crystal; symmetry; case; theory; vacuum work function [eV]
Bi2MgNi2Zr; I-42d, tetragonal; (110) surface plane, t_film = 6.6 Å; LDA; 4.27
MoNTi; I4_1md, tetragonal; (110) surface plane, t_film = 4.4 Å; PBEsol; 3.71
SbSe2; -; nanosheet; HSE06; 5.47
Al4HfIr5; P4/mmm, tetragonal; (110) surface plane, t_film = 8.4 Å; r2SCAN; 4.87